Simulation summary

Crystal  Symmetry  Method  Result
SrLa4Mg5  P4/mmm  r2SCAN  average volume of strontium atoms by Bader partitioning 25.1 Å³; average volume of lanthanum atoms by Bader partitioning 33.3 Å³; average volume of magnesium atoms by Bader partitioning 33.5 Å³
D022 MoNi3  -  r2SCAN  bulk modulus B0 256 GPa
La5Rh2Bi intermetallic  I4/mcm, no. 140  r2SCAN  DOS at the Fermi level (SOC included) 0.73 per eV per atom
CaSn2Ge  P4/mmm  r2SCAN  Ca 3d contribution to N(EF) in states per eV per Ca atom 0.20; Sn 5s contribution to N(EF) in states per eV per Sn atom 0.041; Sn 5p contribution to N(EF) in states per eV per Sn atom 0.21; Ge 4s contribution to N(EF) in states per eV per Ge atom 0.026; Ge 4p contribution to N(EF) in states per eV per Ge atom 0.39